DFT results

Task: estimate the ωB97M-V//ωB97X-D3(BJ) result for the gas-phase dissociation Fe(acac)3 → Fe(acac)2 + acac (acac: acetylacetonato) (remark: not checked against measurements).
Answer: dissociation energy at 0 K 2.08 eV

Q: What does r2SCAN+rVV10 give for the band of the antisymmetric C-H stretch of CH3 bonded to Ge (2 modes per cell) at the reacting site after the step GeH3CH3(g) → GeH2CH3* + H* (at the two atoms of one dimer (bare Si and bare Si)) on clean 2×1-reconstructed Si(001) surface (2.4 nm² cell) (remark: not checked against measurements; the product may have lower forms)?
A: The infrared intensity per cell for polarization perpendicular to the surface is 2.9 km/mol.